TiTaCo$_{2}$Si$_{2}$ (Amm2), -3.6% biaxial strain in (010), no Poisson relaxation
functional: rev-vdW-DF2
calculated E$_{gap}$: 0.00 eV

Nb$_{2}$TaMo$_{3}$ (P4mm)
functional: DFT-LDA
calculated E$_{gap}$: 0.00 eV

Hf3PbO8 (Immm)
functional: HSE12
calculated E$_{gap}$: 3.42 eV

tetragonal zircon BiVO$_{4}$, (001) biaxial strain, ε = +0.75%
functional: HSE
calculated E$_{gap}$: 3.95 eV

Ga$_{2}$Sc$_{2}$AlN$_{5}$ (R3m), at p = 3 GPa
functional: GW (G0W0 from HSE06)
calculated E$_{gap}$: 1.96 eV

Au2InAlS2Se2 (P1)
functional: DFT-LDA
calculated E$_{gap}$: 1.45 eV

Fr2AgScBr2Cl4 (I4/mmm)
functional: HSE
calculated E$_{gap}$: 4.41 eV

PdCuZn$_{4}$ (C2/m)
functional: r²SCAN
calculated E$_{gap}$: 0.00 eV

Ti2InSb3 (P-4m2)
functional: PBEsol+SOC
calculated E$_{gap}$: 0.00 eV

Ba$_{2}$ZrS$_{2}$Te$_{2}$ (I4/mmm)
functional: r²SCAN-L
calculated E$_{gap}$: 0.27 eV

Sc$_{4}$TiVNi$_{6}$ (C2/m), in the Sc$_{4}$TiVPd$_{6}$ lattice
functional: r²SCAN+rVV10
calculated E$_{gap}$: 0.00 eV

SnZrSe4 (I-4)
functional: HSE
calculated E$_{gap}$: 1.71 eV

ScSeO3Cl (P21/m)
functional: HSE
calculated E$_{gap}$: 5.63 eV

CdIn2SiAs3P (Cm)
functional: GGA-PBEsol
calculated E$_{gap}$: 0.41 eV

Hf$_{6}$NiGe$_{2}$ (P$\bar{6}$2m)
functional: HSE
calculated E$_{gap}$: 0.00 eV

Zr$_{3}$Ti$_{3}$Te$_{4}$ (Amm2), -1% [100] uniaxial strain
functional: DFT-LDA
calculated E$_{gap}$: 0.00 eV